Calculated properties

VCuAs2S6 in P1
functional: spin-polarised G₀W₀@HSE06 (with r²SCAN+U's spin-orbit coupling added)
splitting of the conduction edge between the spins by G0W0 from HSE06 with spin-orbit coupling: 0.00 eV
band gap by G0W0 from HSE06 with spin-orbit coupling: 1.71 eV
margin from the conduction edge up to the lowest empty d level by G0W0 from HSE06 with spin-orbit coupling: 0.00 eV

CuV2O6 in P-1
functional: spin-polarised G₀W₀@HSE06 (with r²SCAN+U's spin-orbit coupling added)
splitting of the conduction edge between the spins by G0W0 from HSE06 with spin-orbit coupling: 0.00 eV
band gap by G0W0 from HSE06 with spin-orbit coupling: 4.18 eV
margin from the conduction edge up to the lowest empty d level by G0W0 from HSE06 with spin-orbit coupling: 0.00 eV

MoYO3 in Pnma
functional: spin-polarised G₀W₀@HSE06 (with r²SCAN+U's spin-orbit coupling added)
splitting of the conduction edge between the spins by G0W0 from HSE06 with spin-orbit coupling: 0.00 eV
band gap by G0W0 from HSE06 with spin-orbit coupling: 3.19 eV
margin from the conduction edge up to the lowest empty d level by G0W0 from HSE06 with spin-orbit coupling: 0.00 eV

V4MgO10 in P-1
functional: spin-polarised G₀W₀@HSE06 (with r²SCAN+U's spin-orbit coupling added)
splitting of the conduction edge between the spins by G0W0 from HSE06 with spin-orbit coupling: 0.37 eV
band gap by G0W0 from HSE06 with spin-orbit coupling: 2.88 eV
margin from the conduction edge up to the lowest empty d level by G0W0 from HSE06 with spin-orbit coupling: 0.00 eV